First-principles data

Calculations on the etch step (*Ge)(*GeH)2GeF + HF(g) → (*GeH)2GeF2 + *GeH (HF breaking the Ge-Ge back bond) on slab of Ge(110) whose top-layer atoms are each capped with one H (supercell cross-section 1.36 nm²) with r2SCAN+rVV10 (remark: not checked against measurements) yield an initial-state adsorption energy E$_{ad}$ (negative for binding) of -0.43 eV and an energy of reaction (infinitely separated reactants to product) of -0.05 eV.

With ωB97M-V//r2SCAN+rVV10, we obtain for the reaction O-Ga(NMe2)2* + H → O-Ga(NMe2)* + HNMe2 (ligand's removal by a hydrogen atom; following O-H* + Ga(NMe2)3 → O-Ga(NMe2)2* + HNMe2; the grafted Ga is bonded to one O and one OH of the surface) on SiO$_2$(101) surface (α-cristobalite) bearing 4.9 OH/nm² as single silanols (periodic surface cell, 1.63 nm²) (remark: not checked against measurements) a pre-reaction adsorption energy, negative when bound of 0.02 eV, a net reaction energy including product desorption, from separated reactants to separated products of -0.77 eV, a pre-desorption reaction energy, from separated reactants to adsorbed products of -1.71 eV and an energy cost of desorbing the gaseous product from the surface of 0.94 eV.